DFT results

Hf4TiTa5Si6 [P3] | PET-OMAD-S (machine-learned potential) (remark: without LO-TO splitting) | ω_max(Γ): 407 cm-1